DFT results

compound & space group & method & density of states within about 0.4 eV of the Fermi energy [states/eV per atom] & spin polarisation of the electronic states near the Fermi level [%] & largest on-site spin moment [μ_B] \\
\hline
monoclinic HfTaV$_{2}$S$_{8}$ & P2/m & r2SCAN+D3(BJ) & 0.390 & 81.93 & 1.437 \\